Calculated properties

According to OFR2, monoclinic ordered PbZnS0.5Te1.5 [No. 6] has a harmonic mean of the directional hole effective masses of 0.418 m0. According to r2SCAN+D3(BJ), orthorhombic Cl3NaZn [No. 36] has a harmonic mean of the directional hole effective masses of 1.586 m0, a GH of 7.06 GPa, a Young's modulus (Voigt–Reuss–Hill average) of 18.76 GPa and an isotropic Poisson ratio (VRH) of 0.328.